{"formula": "C42H24N16S2", "sg": "P-1, no. 2", "xc": "rVV10", "near-Fermi-level density of states (DOS, window half-width ≈ 0.4 eV) [states/eV per atom]": 0.069, "Voigt–Reuss–Hill shear modulus [GPa]": 5.59, "modulus of elasticity (Hill average) [GPa]": 14.91, "Poisson's ratio ν_H in the Hill approximation": 0.335}
{"formula": "Rh5NiMo4Mg2", "sg": "I4/mmm, no. 139", "case": "(001) in-plane biaxial strain of +1%", "xc": "GAM", "near-Fermi-level density of states (DOS, window half-width ≈ 0.4 eV) [states/eV per atom]": 0.747}
{"formula": "Ni2La3S6", "sg": "I4/mmm, no. 139", "xc": "HSEsol", "near-Fermi-level density of states (DOS, window half-width ≈ 0.4 eV) [states/eV per atom]": 0.165}
{"formula": "Ge3Sn8C", "sg": "P3m1, no. 156", "xc": "MS2", "near-Fermi-level density of states (DOS, window half-width ≈ 0.4 eV) [states/eV per atom]": 0.163}
{"formula": "MoNbTi2S8", "sg": "Pmm2, no. 25", "case": "ε_[100] = -1%, uniaxial", "xc": "mBEEF", "near-Fermi-level density of states (DOS, window half-width ≈ 0.4 eV) [states/eV per atom]": 0.333}
{"formula": "CoMo2Ni3GeSi5", "sg": "P4mm", "xc": "PBEsol", "near-Fermi-level density of states (DOS, window half-width ≈ 0.4 eV) [states/eV per atom]": 0.556, "near-E_F spin polarization [%]": -6.97, "max. atomic spin moment m_s [Bohr magnetons]": 0.268}
{"formula": "C12H12Br2Cl2AuN2", "sg": "P-1, no. 2", "case": "ε_[100] = -1.2%, uniaxial", "xc": "rVV10", "near-Fermi-level density of states (DOS, window half-width ≈ 0.4 eV) [states/eV per atom]": 0.091}
{"formula": "Hg3ZnP8", "sg": "C2/m, no. 12", "case": "(100) in-plane biaxial strain of +0.75%", "xc": "HSE06+D3(BJ)", "remark": "doubtful: a label or description may not fit the structure that was computed", "near-Fermi-level density of states (DOS, window half-width ≈ 0.4 eV) [states/eV per atom]": 0.131}
{"formula": "ZnCoBa2N2", "sg": "Pmmm, no. 47", "xc": "HSE06", "near-Fermi-level density of states (DOS, window half-width ≈ 0.4 eV) [states/eV per atom]": 0.194, "max. atomic spin moment m_s [Bohr magnetons]": 1.783}
{"formula": "Fe5PdNi6", "sg": "Immm", "xc": "TM", "near-Fermi-level density of states (DOS, window half-width ≈ 0.4 eV) [states/eV per atom]": 0.697, "near-E_F spin polarization [%]": -48.42, "max. atomic spin moment m_s [Bohr magnetons]": 2.825}
{"formula": "SnGa5Ba5", "sg": "P-6m2, no. 187", "case": "(0001) in-plane biaxial strain of +3.6%", "xc": "HSE06", "near-Fermi-level density of states (DOS, window half-width ≈ 0.4 eV) [states/eV per atom]": 0.320, "average of the two in-plane principal stresses (tension taken as positive) [GPa]": 0.758}
{"formula": "Sn2WZrS8", "sg": "C2/m, no. 12", "xc": "r2SCAN", "near-Fermi-level density of states (DOS, window half-width ≈ 0.4 eV) [states/eV per atom]": 0.355}